DFT results

According to MS-B86bl, Se_I (site 1 of 2) in CsI₆Rb₂Y in R3, no. 146 (1 in 18) has a calculated maximum gap around the Fermi energy of 2.228 eV and a calculated energy gap between occupied and unoccupied states of 1.103 eV.